Computed values

r2SCAN+rVV10 gives a (010) slab of Rb3SbTe4 (Pnma, orthorhombic) a γ_surf of 0.23 J/m2.

r2SCAN predicts that the (001) surface of Nb2V4O9 (Cc) has a γ_surf of 1.44 J/m2.

r2SCAN+rVV10 predicts that a (301) slab of NO2 (Pnma, orthorhombic) (remark: perhaps lowered by a distortion) has a γ_surf of 0.18 J/m2.

r2SCAN predicts that a (101) slab of GaRh2As (Pmn21, orthorhombic) has a γ_surf of 1.23 J/m2.